Calculated properties

Formula; System; Method; Remark; log10 of the equilibrium site occupancy (fraction of sites) by the intact molecule at 250 °C, neglecting reactions
methylated amorphous SiO2 (a model of SiOCH), with 2.8 Si-CH3 and 1.4 OH per nm²; "bis(ethylcyclopentadienyl)ruthenium adsorbed on a full inhibitor layer of tris(dimethylamino)(methyl)silane (bound by SiMe(NMe2)3 + H* → SiC5H15N2* + C2H7N; 0.7 per nm²), 1.45 nm² cell, gas at 10 Pa"; transition-state theory on optB88-vdW//r²SCAN+rVV10; "not checked against measurements; one patch of a glass that a learned potential made; the slab may have a lower form; with estimated vibrations"; -6.3